Simulation summary

- cubic CdTe (100)/tetragonal RbAlF4 (100) junction: r2SCAN+rVV10 with HSE06 band edges valence offset (film less substrate) 5.78 eV, conduction offset (film less substrate) -2.59 eV
- tetragonal LaSF (001)/rhombohedral KDyS2 (0001) junction: r2SCAN+rVV10 with HSE06 band edges (remark: 4f levels left out) valence offset (film less substrate) -2.38 eV, conduction offset (film less substrate) -3.19 eV